Calculated properties

formula  space group  system  functional  electronic density of states near the Fermi level (within about 0.4 eV) [states/eV per atom]  spin polarization around the Fermi energy [%]  largest local spin magnetic moment μ_spin [μ_B]
FeCo2NiPd  P-1  P-1 order with 80% unlike pairs  r²SCAN  0.836  -70.23  2.909